{"compound": "Rh(CH₂CHCH₂)(CO)₂ on Rh(111) with 7.9 preadsorbed CO per nm²", "system": "in-plane cell area 1.01 nm²", "method": "optB88-vdW//rev-vdW-DF2", "remark": "the same calculation in rev-vdW-DF2 missed its lab check on clean surfaces", "adsorption energy E_ads (negative = bound) [eV]": -2.20, "shift in adsorption energy vs. the clean surface (positive if weaker) [eV]": 1.05}
{"compound": "PtAl2", "space_group": "Fm-3m", "system": "Cl migration by the interstitial mechanism, at rest Cl takes a site of Pt and pushes that atom out, under 1 bar each of HCl and H2, as if the solution stayed dilute and no compound formed", "method": "PBEsol + harmonic transition-state theory on rescaled r2SCAN geometries and vibrations", "remark": "not checked against measurements; the lowest interstitial has a host atom off its site, which may take a high barrier to reach; in the undisturbed crystal it would dissolve less, bind to vacancies much more strongly and perhaps move faster; an unconverged hop may be higher; reaching this path from the most stable site may cost more", "log₁₀ of the permeability Φ (atoms m⁻¹ s⁻¹) at 100 °C": -27.8, "log₁₀ of the permeability Φ (atoms m⁻¹ s⁻¹) at 400 °C": -7.4, "log₁₀ of the permeability Φ (atoms m⁻¹ s⁻¹) at 800 °C": 2.1}
{"compound": "monoclinic HfO₂(1̄11) with hydroxyl coverages of 2.3 OH/nm² (terminal) and 2.3 OH/nm² (bridging)", "system": "reaction O-Ta(NMe2)4* + H2O → O-Ta(NMe2)3(OH)* + HNMe2 (co-reactant's ligand exchange; following O-H* + Ta(NMe2)5 → O-Ta(NMe2)4* + HNMe2; the grafted Ta is bonded to one O and one OH of the surface), A = 1.31 nm² per surface cell", "method": "RPBE//r2SCAN+rVV10", "remark": "not checked against measurements", "adsorption energy prior to reaction, negative for binding [eV]": -0.30, "energy of the separated products relative to the separated reactants [eV]": -2.20, "best-site reaction energy including product desorption, from separated reactants to separated products (best of the sites found) [eV]": -1.79, "pre-desorption reaction energy, from separated reactants to adsorbed products [eV]": 0.69}
{"compound": "amorphous indium-gallium oxide (1:2 In:Ga)", "system": "O atom (bonded to 2 In and 1 Ga; to 1 In and 2 Ga without the defect; 2.71 Å from the defect) at interstitial H (charge -1; as a hydroxyl; nearest metals Ga at 2.3 Å, Ga at 2.5 Å, Ga at 2.5 Å, Ga at 2.6 Å and In at 3.0 Å)", "method": "DFT (r2SCAN)", "remark": "such values missed their lab check; a learned potential made the glass; metals trap two of the electrons, and in HSE06 such forms are almost never as stable as charge +1; includes a lasting rearrangement of the glass", "nuclear quadrupole coupling constant C_Q of ¹⁷O [MHz]": 5.10, "quadrupolar asymmetry parameter η_Q": 0.63}
{"compound": "excess Sr atom dissolved in P-doped SiO2 glass with P:Si of 1:8", "system": "Fermi level at the middle of the band gap", "method": "DFT (r2SCAN)", "remark": "not checked against measurements; the glass is a bond-switching model", "minimum-energy charge state q [e]": 2}
{"compound": "α-aluminium oxide", "space_group": "R3̄c, No. 167", "system": "Hf-vacancy pair (HfAl–VAl), charge 0, spin 1, about C1 symmetry, nucleus: Al with 6 O at 1.83 to 1.96 Å, 1.88 Å from the atom with the most spin", "method": "PBEsol on HSE06 geometries", "remark": "the isotropic part lacks core polarization", "²⁷Al Fermi contact coupling A_iso [MHz]": -8.38, "²⁷Al anisotropic hyperfine constant b (A∥ = a + 2b) [MHz]": 0.53}
{"compound": "adsorbed CH₃OH on the iridium (211) surface already bearing 1.6 methylcyclopentadienyl groups per square nanometer", "system": "in-plane cell area 1.82 nm²", "method": "rev-vdW-DF2", "remark": "this method missed its lab check on clean surfaces", "adsorption energy E_ads (negative = bound) [eV]": -0.79}
{"compound": "β-Si3N4(0001) with 6.0 NH2 and 6.0 NH per nm²", "system": "reaction N-Ti(NH2)2(NMe2)* + NH3 → N-Ti(NH2)3* + HNMe2 (co-reactant's ligand exchange; following N-H* + Ti(NMe2)4 → N-Ti(NMe2)3* + HNMe2 and then N-Ti(NMe2)3* + NH3 → N-Ti(NH2)(NMe2)2* + HNMe2 and then N-Ti(NH2)(NMe2)2* + NH3 → N-Ti(NH2)2(NMe2)* + HNMe2; the grafted Ti is bonded to one NH of the surface), 1.50 nm² cell", "method": "transition-state theory on HSE06-D3(BJ)//r2SCAN+rVV10 with a CCSD(T) cluster correction", "remark": "r2SCAN+rVV10 missed its lab check on barriers", "log10 of the gas-surface reaction rate per available site (s⁻¹) at a reactant partial pressure of 1 Torr and 100 °C": -4.6, "log10 of the gas-surface reaction rate per available site (s⁻¹) at a reactant partial pressure of 1 Torr and 200 °C": -3.2, "log10 of the gas-surface reaction rate per available site (s⁻¹) at a reactant partial pressure of 1 Torr and 300 °C": -2.2, "log10 of the gas-surface reaction rate per available site (s⁻¹) at a reactant partial pressure of 1 Torr and 400 °C": -1.5, "log_10 k(100 °C) for barrier crossing by the adsorbed reactant (k in s⁻¹)": 0.1, "log_10 k(200 °C) for barrier crossing by the adsorbed reactant (k in s⁻¹)": 2.8}
{"compound": "amorphous gallium-zinc oxide (1:1 Ga:Zn)", "system": "Ga atom (bonded to 4 O; to 5 O without the defect; 2.37 Å from the defect) at an O vacancy holding one H (charge +1; as H on metal; the missing O was bonded to 3 Ga; nearest metals Ga at 1.9 Å, Ga at 2.4 Å, Ga at 2.8 Å, Zn at 2.9 Å and Zn at 3.4 Å)", "method": "DFT (r2SCAN)", "remark": "such values missed their lab check; a learned potential made the glass", "⁷¹Ga QCC (C_Q) [MHz]": 40.9, "quadrupolar asymmetry parameter η_Q": 0.40}
{"compound": "HCN* → CN* + H* on Si-terminated HfSi(210) (b < c < a)", "method": "harmonic transition-state theory on rev-vdW-DF2", "remark": "this method missed its lab check on barriers", "log₁₀ of the forward rate constant k_f (s⁻¹) at 200 °C": 5.8, "log₁₀ of the forward rate constant k_f (s⁻¹) at 300 °C": 7.2, "log₁₀ of the forward rate constant k_f (s⁻¹) at 400 °C": 8.2, "log₁₀(k_−1/s⁻¹), reverse step, per site with θ = 1 for each reacting adsorbate, T = 300 °C": 7.2, "log10 of the reactive sticking coefficient at 300 °C": 0.0}
{"compound": "silicon (100) surface (2×1) whose dimers each carry one hydrogen atom and one NH₂ group, with all the groups on the same side of the row", "system": "I atom (in H2ISi; bonded to Si) of reacted SiH2I2 (split into H2ISi (on N) and I (with no bond to the surface)), adsorption density 0.85 nm⁻²", "method": "r2SCAN+rVV10", "remark": "other products may be lower", "I–Si bond length [Å]": 2.45, "vertical position with respect to the top non-H surface atom prior to adsorption [Å]": 2.2}
{"compound": "CH₃CH₂I* dissociation to CH₃CHI* + H* on Cl/Mo(110) with 8.9 Cl atoms/nm²", "system": "in-plane cell area 1.12 nm²", "method": "rev-vdW-DF2", "remark": "the layer rearranges into a higher form than its reference, and a lower one may exist", "carbon-hydrogen distance in the activated complex (bond being broken) [Å]": 1.44, "magnitude of the TS imaginary frequency with the slab atoms held fixed [cm-1]": 780, "Q_ads^TS (Bader, net) [e]": -0.34, "E_ZPE(TS) − E_ZPE(IS) [eV]": -0.15}
{"compound": "reaction Co(iPr-dad)2(g) + Si2H6(g) → CoSi2(s) + 4 CH3CCH(g) + 4 HCN(g) + 9 H2(g)", "system": "iPr-dad: 1,4-diisopropyl-1,4-diazabutadiene", "method": "optB88-vdW//rev-vdW-DF2", "remark": "this method missed its lab check, putting depositions too far uphill", "electronic reaction energy ΔE_r [eV]": 14.24, "reaction free energy ΔG(T = 200 °C, p_i = 1 bar for each gas) [eV]": 1.73, "reaction free energy ΔG(T = 300 °C, p_i = 1 bar for each gas) [eV]": -0.44, "reaction free energy ΔG(T = 400 °C, p_i = 1 bar for each gas) [eV]": -2.62}
{"compound": "amorphous indium-gallium oxide (3:1 In:Ga)", "system": "In atom (bonded to 5 O; 3.95 Å from the defect) at an O vacancy (charge +2; the missing O was bonded to 3 In; nearest metals In at 2.2 Å, In at 2.3 Å, In at 2.4 Å, Ga at 3.6 Å and Ga at 3.8 Å)", "method": "DFT (r2SCAN)", "remark": "such values missed their lab check, which had only other elements; a learned potential made the glass; includes a lasting rearrangement of the glass", "C_Q(¹¹⁵In) [MHz]": -267, "quadrupolar asymmetry parameter η_Q": 0.77}
{"compound": "initially bare Cu(100), after adsorbing 15.8 F per nm²", "system": "removal of one surface atom as CuF(g), 1.01 nm² cell", "method": "RPBE//r2SCAN+rVV10", "remark": "not checked against measurements; a rebuilt layer, which a real surface needn't reach; an upper bound", "ΔE_rem (minimum over sites found, any ligands supplied by the surface) [eV]": 1.70}
{"compound": "Al_Ga defect near the Al₂O₃-on-GaN(0001) interface", "system": "d = 6.1 Å from interface 1 into GaN, (0001) Ga-face of GaN abutting Al₂O₃, NN: 4 N", "method": "DFT (r2SCAN)", "remark": "one site in one model; shallow levels aren't counted", "charge state with the lowest formation energy at every Fermi level in the GaN gap [e]": 0.00}